Simulation summary

According to ωB97M-V//ωB97X-D3(BJ), ion-pair production in the gas phase (e + CuCl(N$_{2}$) → Cu(N$_{2}$)⁺ + Cl⁻ + e) (remark: not checked against measurements) has a thermochemical threshold energy at 0 K of 7.85 eV.
At the PBE0-D3(BJ)//ωB97X-D3(BJ) level, the gas-phase ion-pair formation e⁻ + MoCl3(OtBu) → MoCl2(OtBu)⁺ + Cl⁻ + e⁻ (remark: not checked against measurements) shows a thermochemical threshold energy at 0 K of 7.54 eV.